{"formula": "RuO4 adsorbed on the Ru(0001) surface precovered with 5.9 × 10^14 CO/cm²", "case": "in-plane cell area 1.02 nm²", "xc": "RPBE//rev-vdW-DF2", "remark": "the same calculation in rev-vdW-DF2 missed its lab check on clean surfaces; a pose with a barely broken bond is lower; an adsorbed state may be short-lived; it may split as it lands", "adsorption energy (negative values indicate binding) [eV]": -1.17}
{"formula": "atomic F adsorbed on clean Cu(100)", "case": "adsorbate loading of 0.99 per nm²", "xc": "rev-vdW-DF2", "remark": "the same calculation in r2SCAN+rVV10 missed its lab check", "E_ads (negative for stable adsorption) [eV]": -4.21, "energy of adsorption from half an isolated F2 molecule [eV]": -3.03}
{"formula": "MeCHO adsorbed on Si(100)-(2×1), with one OH and one H on each dimer, and every OH on the same side of the row", "case": "0.85 intact molecules per nm²", "xc": "RPBE-D3//r2SCAN+rVV10", "remark": "not checked against measurements; at best metastable, as a reacted form is lower in r2SCAN+rVV10", "E_ads (negative for stable adsorption) [eV]": -0.51}
{"formula": "HBr/wurtzite ZnO(10-10) adsorption system, fluorinated surface with 11.9 fluorine atoms/nm²", "case": "0.75 intact molecules per nm²", "xc": "ωB97M-V//r2SCAN+rVV10", "remark": "not checked against measurements; the surface is metastable, as it has a lower form; at best metastable, as a reacted form is lower in r2SCAN+rVV10", "E_ads (negative for stable adsorption) [eV]": -0.37}
{"formula": "Al(Me-AMD)(C2H5)2 adsorbed on Al/Ir-terminated IrAl(110)", "case": "Me-amd: N,N'-dimethylacetamidinate", "xc": "r2SCAN+rVV10//rev-vdW-DF2", "remark": "the same calculation in rev-vdW-DF2 missed its lab check", "adsorption energy (negative values indicate binding) [eV]": -2.45, "formation energy ΔEf with respect to solid aluminum and gaseous CH4, NH3 and H2 [eV]": 4.57}
{"formula": "atomic fluorine adsorbed on molybdenum (110) with nitrogen preadsorbed at 8.0 atoms/nm²", "case": "in-plane cell area 1.12 nm²", "xc": "optB88-vdW//rev-vdW-DF2", "remark": "the same calculation in rev-vdW-DF2 missed its lab check on clean surfaces", "adsorption energy (negative values indicate binding) [eV]": -4.59, "adsorption energy relative to that on the clean surface (positive = destabilized) [eV]": 0.59}
{"formula": "SiMe3(NMe2) adsorbed on hydroxylated monoclinic HfO2(-111), with 2.3 terminal OH, 2.3 bridging OH and 2.3 H2O per nm²", "case": "0.76 intact molecules per nm²", "xc": "rev-vdW-DF2//r2SCAN+rVV10", "remark": "not checked against measurements", "E_ads (negative for stable adsorption) [eV]": -0.66}
{"formula": "H2O* on Si-terminated NiSi2(111)", "xc": "optB88-vdW//rev-vdW-DF2", "remark": "the same calculation in rev-vdW-DF2 missed its lab check", "adsorption energy (negative values indicate binding) [eV]": -0.25}